DFT results

CH₂CH₂NH₂ adsorbed on the Co/Si-terminated CoSi₂(110) surface / rev-vdW-DF2 / shortest C-Si distance (adsorbate C, surface Si) 1.95 angstrom / shortest N-Co distance (adsorbate N, surface Co) 2.07 angstrom / C–H bond length in the adsorbate 1.10 angstrom / d_C–C of the adsorbed species 1.52 angstrom / C–N bond length in the adsorbate 1.49 angstrom / longest N-H bond length in the adsorbate 1.03 angstrom
Si2CN4 (Aea2, #41), Er replacing C / r2SCAN (remark: this charge state isn't settled) / dNN(Er–N) at q = 0 2.02 angstrom / Δr(Er) from the lattice site, q = 0 1.72 angstrom / dNN(Er–N) at q = -1 2.00 angstrom / Δr(Er) from the lattice site, q = -1 1.87 angstrom / dNN(Er–N) at q = -2 2.02 angstrom / Δr(Er) from the lattice site, q = -2 1.84 angstrom
Si2N2O (Cmc21), K migration by the interstitial mechanism, path: the lowest for long-range travel along one line, charge +1 / r2SCAN (remark: not checked against measurements) / lowest principal component of the activation elastic dipole tensor, transition state minus the orientation average of the ground state (positive if the crystal expands) -5.2 eV / second-largest eigenvalue of the migration dipole tensor P_sad − ⟨Pgs⟩, ground state averaged over its orientations, positive sign for dilation -0.7 eV / largest principal value of the saddle-point elastic dipole tensor relative to the orientationally averaged ground-state dipole tensor (positive for lattice expansion) 8.3 eV
near-interface C_O in an a-HfO₂/a-InGaZnO₄ stack, at a depth of 1.0 Å in amorphous InGaZnO₄ from interface 2 / HISS (remark: one site in one model; one charge is only metastable; includes a wider rearrangement of the stack; the same calculation in HSE06 missed its lab check) / (+4/+3) charge transition level above the VBM of amorphous InGaZnO₄ 5.16 eV